Computed values

Crystal & Symmetry & Functional & Calculated electronic band gap [eV] \\
\hline
ordered InSe$_{0.5}$S$_{0.5}$ & P$\bar{3}$m1 & r²SCAN+D4 & 1.06 \\